First-principles data

We ran RPBE//r2SCAN+rVV10 on the reaction Ta-O-H* + HfCl4 → Ta-O-HfCl3* + HCl (next cycle's ligand exchange; following O-H* + TaCl5 → O-TaCl4* + HCl and then O-TaCl4* + H2O → O-TaCl3(OH)* + HCl and then O-TaCl3(OH)* + H2O → O-TaCl2(OH)2* + HCl and then O-TaCl2(OH)2* + H2O → O-TaCl(OH)3* + HCl and then O-TaCl(OH)3* + H2O → O-Ta(OH)4* + HCl; the grafted Ta is bonded to one O and one OH of the surface) on SiO₂(101) surface (α-cristobalite) bearing 4.9 OH/nm² as single silanols (1.63 nm² supercell) (remark: r2SCAN+rVV10 missed its lab check on barriers; a higher saddle may lie on the way) and found that its activation energy from the adsorbed state is 1.12 eV, its ΔETS with reactants at infinite separation as reference is 0.35 eV, its reverse reaction barrier relative to the adsorbed product state is 0.22 eV and its overall energy barrier including desorption (largest rise from any state to a later one) is 1.12 eV.
We ran r2SCAN+rVV10 on the reaction GeH3(g) + H* → GeH4(g) (abstraction by a radical) at a surface Si atom on H/Si(001)-(2×1) surface (cell area 2.36 nm²) (remark: this method missed its lab check on barriers; a barrierless path may exist) and found that its activation energy from the adsorbed state is 0.07 eV, its saddle-point energy relative to the reactant asymptote is -0.16 eV, its reverse barrier height measured from the adsorbed product state is 0.23 eV and its overall energy barrier including desorption (largest rise from any state to a subsequent one) is 0.16 eV.